We ran r2SCAN+rVV10 on a (0001)-oriented Bi4As2S3 surface [P-3m1] and found that its IP is 6.20 eV.
When Ba8NiNb7O28 [Cm] is calculated with HSEsol (remark: the magnetic order is undecided), the maximum on-site magnetic moment is 2.07 Bohr magnetons and the saturation magnetisation μ_0M_s is 0.07 T.
We ran r2SCAN meta-GGA on Yb at infinite dilution in Nb5Si3 [I4/mcm] and found that its E_sol(Yb) is -0.04 eV, its heat of solution of ytterbium at its solubility limit is 0.84 eV and its Yb solute misfit volume ΔV is 7.0 Å³.
We ran r2SCAN meta-GGA on GeSi2O6 [C2] and found that its G is 38 GPa and its E is 88 GPa.
We ran r2SCAN meta-GGA on CaIn5O8 [R-3m] and found that its surface energy of the most stable facet and termination is 0.56 J m-2.
We ran r2SCAN+rVV10 on ThCu4Al8 [I4/mmm] and found that its ΔE_f is -0.30 eV per atom.
We ran r2SCAN meta-GGA on the (111) surface of YMgFe4 [F-43m] and found that its surface energy σ is 1.64 J m-2.
When a (1 3 1)-oriented Zr3ON surface [C2/m] is calculated with r2SCAN meta-GGA (remark: on (131), with the saddle 0.15 eV below the gas), the H2 dissociation barrier starting from the gas-phase molecule at the r2SCAN level is 0 eV.
We ran derived from HSE06, and from the study of doping limits (r2SCAN+rVV10, against HSE06's band edges) on stannite Cu2CdSiTe4 [I-42m] and found that its Fermi energy range ΔE_F between the two doping limits is 0.62 eV.
When a neutral N vacancy in wurtsalt ZnZrN2 [P3m1] is calculated with r2SCAN with the RPA's correction, the N vacancy formation energy with RPA correction is 3.34 eV.
When the (001) surface of BaZnB2O5 [C2] is calculated with r2SCAN meta-GGA, the IP is 4.31 eV.
We ran HSE06 hybrid DFT on Ca3Al2O6 [R3] and found that its ΔE_f is -3.06 eV per atom. As measured, Ca3Al2O6 (Pa-3) has a formation enthalpy of -3584.9 kJ/mol (298 K).
We ran r2SCAN+rVV10 on Sc3Bi2Te [C2/m] and found that its bulk elastic modulus is 67 GPa.
When a (1 0 0)-oriented Al3Si surface [Pm-3m] is calculated with r2SCAN meta-GGA, the surface energy σ is 0.86 J m-2.
We ran a search for surface states (r2SCAN) on Ba3WO6 [Fm-3m] (face: (1 1 0), atoms: as cut) and found that its calculated combined extension of occupied and unoccupied surface states into the gap is 2.68 eV, its calculated intrusion of filled surface bands into the bulk gap is 2.05 eV and its calculated energy depth to which empty surface states extend into the bandgap is 0.63 eV.
When a (01-14)-oriented GaGeSb surface [P-3m1] is calculated with r2SCAN+rVV10, the surface energy σ is 0.81 J m-2.
When TlC4N4H2 [C2/c] is calculated with r2SCAN meta-GGA, the bulk elastic modulus is 17 GPa.
We ran r2SCAN+rVV10 on Ag2HgSnTe2Se2 [C2] and found that its bulk elastic modulus is 36 GPa.
We ran HSEsol on CuAlTe2 [I-42d] and found that its mean atomic volume is 26.8 Å^3/atom.
When the (105) surface of PrIrSn2 [Immm] is calculated with r2SCAN meta-GGA, the surface energy σ is 0.93 J m-2.
We ran r2SCAN+rVV10 on GaGe6Te8 [R-3] and found that its mean atomic volume is 29.6 Å^3/atom.
When TbTiSi [P4/nmm] is calculated with DFT (PBEsol) (remark: 4f moments left out), the magnetization M is 0.00 μB/atom.
We ran r2SCAN meta-GGA on MnCo8 [I4/mmm] and found that its mean atomic volume is 11.1 Å^3/atom.
We ran r2SCAN meta-GGA on a (1 0 3)-oriented SrZn3Ga surface [I-4m2] and found that its surface energy σ is 0.88 J m-2.
We ran r2SCAN meta-GGA on a (1 1 0)-oriented ZnGa2SiAs4 surface [I-42m] and found that its surface energy σ is 0.75 J m-2.
We ran B3LYP on MgZn2As2 [P-3m1] and found that its calculated direct gap E_g^dir is 1.55 eV, its ρ is 5.04 g/cc and its energy above the lowest-energy combination of other phases is 50 meV per atom.
When CsYCdSe3 [Cmcm] is calculated with r2SCAN+rVV10, the G is 18 GPa and the E is 44 GPa.
When Mn3FeCo4 [P4/mmm] is calculated with OFR2, the ΔE_f is -0.12 eV per atom.
When the (22-3) surface of AgGaTeSe [Cc] is calculated with r2SCAN+rVV10, the surface energy σ is 0.46 J m-2.
When Ni6ZnGa8 [R-3] is calculated with r2SCAN meta-GGA, the degree of elongation of the equilibrium particle shape is 1.12, the ECS flatness is 1, the relative area of the most exposed facet family in the Wulff construction is 43 %, the weighted surface energy γ̄ (Wulff shape) is 1.50 J m-2, the E_form (5 nm NP) is -0.242 eV per atom and the sphericity of the Wulff shape is 0.93.
We ran r2SCAN meta-GGA on hcp Hf and found that its ΔE_f is 0.00 eV per atom.
We ran r2SCAN+U on a (1 0 -2)-oriented Magnéli phase V5O9 surface and found that its surface energy σ is 0.83 J m-2.